Simulation summary

Compound; Symmetry; Case; Theory; Remark; Surface energy [J/m2]
HgMgSe2; P3m1; (11-20) slab, 6.4-Å-thick slab; PBE+D3; doubtful: it includes the strain energy of another functional's geometry; 0.44
delafossite CuInO2; R-3m; (10-10) surface, 3.8 Å film; PBE+U; -; 1.11